Calculated properties

Task: estimate the r²SCAN result for Hf6TiSb2 [P-62m, No. 189].
Answer: interband part of Im ε(ω) at a photon energy of 0.5 eV 56, interband part of Im ε(ω) at a photon energy of 0.75 eV 58, interband part of Im ε(ω) at a photon energy of 1 eV 41, interband part of Im ε(ω) at a photon energy of 1.25 eV 33, interband part of Im ε(ω) at a photon energy of 1.5 eV 26 and interband part of Im ε(ω) at a photon energy of 2 eV 27

Q: What does r²SCAN give for Sr3Ag4Ge2 [C2/m, No. 12]?
A: The interband part of Im ε(ω) at a photon energy of 0.5 eV is 71, the interband part of Im ε(ω) at a photon energy of 0.75 eV is 32, the interband part of Im ε(ω) at a photon energy of 1 eV is 23, the interband part of Im ε(ω) at a photon energy of 1.25 eV is 16, the interband part of Im ε(ω) at a photon energy of 1.5 eV is 18 and the interband part of Im ε(ω) at a photon energy of 2 eV is 16.

Q: What does r²SCAN give for Y3RuZn2 [Cmmm]?
A: The interband part of Im ε(ω) at a photon energy of 0.5 eV is 84, the interband part of Im ε(ω) at a photon energy of 0.75 eV is 46, the interband part of Im ε(ω) at a photon energy of 1 eV is 23, the interband part of Im ε(ω) at a photon energy of 1.25 eV is 17, the interband part of Im ε(ω) at a photon energy of 1.5 eV is 16 and the interband part of Im ε(ω) at a photon energy of 2 eV is 13.

Task: estimate the r²SCAN result for Nb4W5 [I4/mmm, No. 139].
Answer: interband part of Im ε(ω) at a photon energy of 0.5 eV 79, interband part of Im ε(ω) at a photon energy of 0.75 eV 50, interband part of Im ε(ω) at a photon energy of 1 eV 36, interband part of Im ε(ω) at a photon energy of 1.25 eV 29, interband part of Im ε(ω) at a photon energy of 1.5 eV 26 and interband part of Im ε(ω) at a photon energy of 2 eV 23

Q: What does r²SCAN give for AuNbSe2 [P63/mmc]?
A: The interband part of Im ε(ω) at a photon energy of 0.5 eV is 0.07, the interband part of Im ε(ω) at a photon energy of 0.75 eV is 5.2, the interband part of Im ε(ω) at a photon energy of 1 eV is 9.8, the interband part of Im ε(ω) at a photon energy of 1.25 eV is 10, the interband part of Im ε(ω) at a photon energy of 1.5 eV is 13 and the interband part of Im ε(ω) at a photon energy of 2 eV is 9.5.

Task: estimate the r²SCAN result for La2RuZnC [P4/mmm, No. 123].
Answer: interband part of Im ε(ω) at a photon energy of 0.5 eV 33, interband part of Im ε(ω) at a photon energy of 0.75 eV 37, interband part of Im ε(ω) at a photon energy of 1 eV 28, interband part of Im ε(ω) at a photon energy of 1.25 eV 26, interband part of Im ε(ω) at a photon energy of 1.5 eV 33 and interband part of Im ε(ω) at a photon energy of 2 eV 16

Task: estimate the r²SCAN result for Ta6FeGa2 [P-62m, No. 189].
Answer: interband part of Im ε(ω) at a photon energy of 0.5 eV 58, interband part of Im ε(ω) at a photon energy of 0.75 eV 45, interband part of Im ε(ω) at a photon energy of 1 eV 37, interband part of Im ε(ω) at a photon energy of 1.25 eV 31, interband part of Im ε(ω) at a photon energy of 1.5 eV 28 and interband part of Im ε(ω) at a photon energy of 2 eV 24

Q: What does r²SCAN give for YCuGa3 [I4mm]?
A: The interband part of Im ε(ω) at a photon energy of 3 eV is 20 and the interband part of Im ε(ω) at a photon energy of 5 eV is 7.8.

Task: estimate the r²SCAN result for BaMgAu2Sn [I-4m2, No. 119].
Answer: interband part of Im ε(ω) at a photon energy of 0.5 eV 38, interband part of Im ε(ω) at a photon energy of 0.75 eV 30, interband part of Im ε(ω) at a photon energy of 1 eV 25, interband part of Im ε(ω) at a photon energy of 1.25 eV 25, interband part of Im ε(ω) at a photon energy of 1.5 eV 29 and interband part of Im ε(ω) at a photon energy of 2 eV 18

Q: What does r2SCAN+rVV10 give for LaAuBi2 [I4/mmm, No. 139]?
A: The interband part of Im ε(ω) at a photon energy of 3 eV is 14 and the interband part of Im ε(ω) at a photon energy of 5 eV is 6.5.

Task: estimate the r2SCAN+rVV10 result for In4As3Se [I-42m, No. 121].
Answer: interband part of Im ε(ω) at a photon energy of 0.5 eV 5.8, interband part of Im ε(ω) at a photon energy of 0.75 eV 1.5, interband part of Im ε(ω) at a photon energy of 1 eV 0.69, interband part of Im ε(ω) at a photon energy of 1.25 eV 0.42, interband part of Im ε(ω) at a photon energy of 1.5 eV 0.17 and interband part of Im ε(ω) at a photon energy of 2 eV 0.22

Task: estimate the r2SCAN+rVV10 result for K2InSb [Pbcm, No. 57].
Answer: interband part of Im ε(ω) at a photon energy of 3 eV 11 and interband part of Im ε(ω) at a photon energy of 5 eV 4.8

Task: estimate the r2SCAN+rVV10 result for Y4N3 [R-3m].
Answer: interband part of Im ε(ω) at a photon energy of 0.5 eV 18, interband part of Im ε(ω) at a photon energy of 0.75 eV 25, interband part of Im ε(ω) at a photon energy of 1 eV 22, interband part of Im ε(ω) at a photon energy of 1.25 eV 19, interband part of Im ε(ω) at a photon energy of 1.5 eV 10 and interband part of Im ε(ω) at a photon energy of 2 eV 3.7

Q: What does r²SCAN give for ordered LaSn0.5Ge0.5 [P2_1/m, No. 11]?
A: The interband part of Im ε(ω) at a photon energy of 0.5 eV is 22, the interband part of Im ε(ω) at a photon energy of 0.75 eV is 18, the interband part of Im ε(ω) at a photon energy of 1 eV is 17, the interband part of Im ε(ω) at a photon energy of 1.25 eV is 16, the interband part of Im ε(ω) at a photon energy of 1.5 eV is 15 and the interband part of Im ε(ω) at a photon energy of 2 eV is 15.

Q: What does r²SCAN give for ScZrNiRu [F-43m, No. 216]?
A: The interband part of Im ε(ω) at a photon energy of 3 eV is 15 and the interband part of Im ε(ω) at a photon energy of 5 eV is 10.

Task: estimate the r²SCAN result for Y2FeAuC [P4/mmm, No. 123].
Answer: interband part of Im ε(ω) at a photon energy of 3 eV 9.1 and interband part of Im ε(ω) at a photon energy of 5 eV 6.6

Q: What does r2SCAN+rVV10 give for Ba2AgTe [Cmcm, No. 63]?
A: The interband part of Im ε(ω) at a photon energy of 3 eV is 5.9 and the interband part of Im ε(ω) at a photon energy of 5 eV is 4.5.

Q: What does r²SCAN give for BaAuZn2Sn [I4mm, No. 107]?
A: The interband part of Im ε(ω) at a photon energy of 0.5 eV is 8.4, the interband part of Im ε(ω) at a photon energy of 0.75 eV is 12, the interband part of Im ε(ω) at a photon energy of 1 eV is 21, the interband part of Im ε(ω) at a photon energy of 1.25 eV is 21, the interband part of Im ε(ω) at a photon energy of 1.5 eV is 26 and the interband part of Im ε(ω) at a photon energy of 2 eV is 22.

Q: What does r²SCAN give for CaPd2Al2 [I4/mmm, No. 139]?
A: The interband part of Im ε(ω) at a photon energy of 0.5 eV is 52, the interband part of Im ε(ω) at a photon energy of 0.75 eV is 38, the interband part of Im ε(ω) at a photon energy of 1 eV is 39, the interband part of Im ε(ω) at a photon energy of 1.25 eV is 20, the interband part of Im ε(ω) at a photon energy of 1.5 eV is 13 and the interband part of Im ε(ω) at a photon energy of 2 eV is 7.5.

Q: What does r²SCAN give for Yb3InC [Pm-3m, No. 221]?
A: The interband part of Im ε(ω) at a photon energy of 3 eV is 11 and the interband part of Im ε(ω) at a photon energy of 5 eV is 5.1.

Q: What does r²SCAN give for Ca3Pd2Zn4 [C2/m, No. 12]?
A: The interband part of Im ε(ω) at a photon energy of 0.5 eV is 84, the interband part of Im ε(ω) at a photon energy of 0.75 eV is 40, the interband part of Im ε(ω) at a photon energy of 1 eV is 25, the interband part of Im ε(ω) at a photon energy of 1.25 eV is 22, the interband part of Im ε(ω) at a photon energy of 1.5 eV is 19 and the interband part of Im ε(ω) at a photon energy of 2 eV is 11.

Task: estimate the r²SCAN result for Sr3Pt7Cu2 [R-3m, No. 166].
Answer: interband part of Im ε(ω) at a photon energy of 3 eV 11 and interband part of Im ε(ω) at a photon energy of 5 eV 5.4

Task: estimate the r²SCAN result for CaLaPt8B2 [P6/mmm].
Answer: interband part of Im ε(ω) at a photon energy of 3 eV 15 and interband part of Im ε(ω) at a photon energy of 5 eV 6.7

Task: estimate the r²SCAN result for CaNi2Al10 [Cmcm, No. 63].
Answer: interband part of Im ε(ω) at a photon energy of 0.5 eV 147, interband part of Im ε(ω) at a photon energy of 0.75 eV 80, interband part of Im ε(ω) at a photon energy of 1 eV 62, interband part of Im ε(ω) at a photon energy of 1.25 eV 52, interband part of Im ε(ω) at a photon energy of 1.5 eV 46 and interband part of Im ε(ω) at a photon energy of 2 eV 31